First-principles data

zirconium tantalum aluminum carbide ZrTa3Al2C2 (P3m1, no. 156), neutral Ta antisite on the Al site (Ta_Al) (next to 6 Al and 6 Ta), periodic cell with 32 atoms; DFT (PBEsol) (remark: doubtful: the average over energy may be far from the value at the Fermi level itself, and can even change the other way); density of electronic states g(E) within roughly 0.4 eV on either side of the Fermi level 0.368 states/eV per atom
GaAl4P4As (Cm, no. 8), (010) face, film 3.9 angstroms in thickness; DFT (PBEsol); electron affinity 3.84 eV
potassium indium bromide K3InBr4 (I4/mmm, no. 139), (100) face, film 13.1 angstroms in thickness; HSE03; calculated bandgap 3.44 eV
iridium palladium cobalt silicide IrPdCo2Si2 (P4mm, no. 99); DFT (LDA) (remark: doubtful); mean atomic volume 12.0 Å3/atom
Hf-Ti-Mo-Cu compound HfTiMoCu (P4mm, no. 99), (110) face, film 6.9 angstroms in thickness; r²SCAN+SOC; calculated bandgap 0.00 eV
MnWO4 (manganese tungstate) (Cmcm, no. 63); DFT (PBEsol) (remark: not the ground state); maximum atom-resolved spin moment 4.156 μB; vs measured: MnWO4 (P2/c): ordered moment 4.42 μB (for Mn)
In7AlPAs7 (Pmm2, no. 25), neutral In antisite on the As site (In_As) (site 7 of 7), periodic cell with 32 atoms; DFT (PBEsol); average outward displacement of the defect's nearest neighbors 0.138 angstrom; largest displacement of a host atom 0.173 angstrom
SnSe (tin selenide) (P21/m, no. 11), freestanding sheet, layer count 2; hybrid DFT (HSE06) (remark: doubtful: the cells may differ in a second way, such as a distortion that only some of them made, so their differences needn't come from the stated change); effective mass of electrons 0.17 m₀
indium gallium aluminum phosphide In3GaAl4P8 (Pm, no. 6), neutral P vacancy (V_P) (site 2 of 8), 32-atom supercell, referenced to the pure elements; SevenNet-0+D3(BJ) (machine-learned potential); energy of formation 3.46 eV
Mn-Fe-Al compound MnFeAl (P4/nmm, no. 129); N12; magnetization M 0.61 Bohr magnetons per atom
Ba-Sr-Pd compound Ba6Sr2Pd (Fm-3m, no. 225), (111) face, film 21.6 angstroms in thickness; DFT (r2SCAN); electron work function 2.39 eV
Ag-Cu-Al compound Ag4Cu3Al (R3m, no. 160), (11-20) face, film 7.0 angstroms in thickness; EAM (force field); surface energy σ 1.24 J m-2
TiS (titanium monosulfide) (P-6m2, no. 187); HSE12s; density of electronic states g(E) within roughly 0.4 eV on either side of the Fermi level 0.134 states/eV per atom
hafnium aluminum nitride Hf2AlN (R-3m, no. 166), (11-20) face, film 9.5 angstroms in thickness; HISS (remark: doubtful: it includes the strain energy of another functional's geometry); surface energy σ 2.07 J m-2
Zr-Cu-Zn compound ZrCu2Zn (Fm-3m, no. 225), (110) face, film 6.5 angstroms in thickness; MS1; density of electronic states g(E) within roughly 0.2 eV on either side of the Fermi level 0.671 states/eV per atom
barium nickel germanide Ba2NiGe (R3m, no. 160), neutral Ba vacancy (V_Ba) (site 2 of 2), 28-atom supercell, referenced to the pure elements; DFT (r2SCAN); energy of formation 2.20 eV
hexagonal NdH3O3, neutral Nd vacancy (V_Nd), periodic cell with 28 atoms; LDA+U+SOC; density of electronic states g(E) within roughly 0.4 eV on either side of the Fermi level 0.394 states/eV per atom; total magnetization of the cell 5.705 μB; maximum atom-resolved spin moment 2.712 μB; maximum absolute m_orb over all atomic sites 2.451 μB
Zr4AuGa (P4/mcc), neutral Au interstitial, 24-atom cell; DFT (PBEsol); density of electronic states g(E) within roughly 0.4 eV on either side of the Fermi level 1.024 states/eV per atom
Ir4Rh5 (I4/mmm), (110) surface, 11.4 Å film; DFT (PBEsol); electron work function 5.53 eV
Y2RuNi (Fm-3m), neutral Y vacancy, 32-atom cell, from the pure elements; DFT (r2SCAN); energy of formation 3.93 eV
InGaP2 (R-3m), (11-20) surface, 4.0 Å film; MACE-MPA-0 (machine-learned potential); surface energy σ 0.55 J m-2
vanadium palladium antimonide V6PdSb (Pm-3, no. 200), Au substituting for Pd (Au_Pd), substituted fraction x = 1/4; DFT (r2SCAN) (remark: doubtful: it includes the strain energy of another functional's geometry); ΔE_sub 0.05 eV
rubidium strontium tin telluride Rb2SrSnTe4 (I-42m, no. 121), (001) face, film 15.9 angstroms in thickness; PBEsol+D3(BJ); IP 5.03 eV
potassium cadmium tin sulfide K2CdSnS4 (I-4, no. 82), (100) face, film 7.2 angstroms in thickness; hybrid DFT (HSE06); IP 6.30 eV
CuZn2P2O8 (P-1, no. 2), (001) face, film 6.1 angstroms in thickness; hybrid DFT (HSE06); electron affinity 5.04 eV
Rh-Pd compound RhPd3 (I4/mmm, no. 139); PBEsol+DMFT; highest long-lived on-site d-electron moment in the paramagnetic (PM) phase 0.437 μB; instantaneous d-shell moment (maximum over sites) 1.321 μB; quasiparticle mass enhancement 1.347
CaCo4As2 (P42/mnm); hybrid DFT (HSE06); calculated bandgap 0.00 eV
Fr4RbBr5 (Immm), (001) surface, 12.8 Å film; HISS; IP 6.52 eV
Li5CuO4 (C2/m); GW (G0W0 from r²SCAN); median optical transition energy 7.041 eV
3R-gallium selenide, Ta substituting for Se (Ta_Se) (site 1 of 2), x_Ta = 12.5%; DFT (LDA) (remark: doubtful); total magnetization of the cell 0.000 μB; maximum atom-resolved spin moment 0.000 μB
C11b Ti2Pd, Re substituting for Pd (Re_Pd), substituted fraction x = 1/9; hybrid DFT (HSE06); density of electronic states g(E) within roughly 0.4 eV on either side of the Fermi level 0.508 states/eV per atom
zinc hafnium oxide Zn2HfO4 (Pbam, no. 55); SevenNet-0 (machine-learned potential); lowest Γ-point phonon frequency excluding acoustic modes (imaginary reported as negative) 49.32 cm^-1